LAK + Boltzmann transport with a constant mean free path run on BaCuAs (P63/mmc), r2SCAN-optimized geometry (remark: not checked against measurements; without dispersion, so weakly bound layers or chains may lie too far apart; its Fermi surface is small, so slight doping could change this greatly; it has a gap, or nearly one, in some functional, so may be no metal) finished: transverse ordinary magnetoresistance Δρ/ρ0 (three-axis mean, B × mean free path = 100 T·nm) = 4.0 %, transverse ordinary magnetoresistance Δρ/ρ0 (three-axis mean, B × mean free path = 1000 T·nm) = 260 %, longitudinal orbital MR (three-axis average, field × mean free path = 100 T nm) = 0.11 %, longitudinal orbital MR (three-axis average, field × mean free path = 1000 T nm) = 1.5 %